monoclinic HfO2 (P21/c), Nb on Hf's site next to a vacancy of O, charge +2, spin 1/2, on the O site with 3 Hf at a mean 2.08 Å, about C1 symmetry, nucleus: Nb with 6 O at 1.92 to 2.24 Å, part of the defect and with the most spin / DD-PBE0 on HSE06 geometries (remark: not checked against measurements) / ⁹³Nb NQCC: 80.0 MHz